First-principles data

Mg2PbZnTe4 (space group Pm) by PET-OMAD-S (machine-learned potential) => formation energy -0.5 eV per atom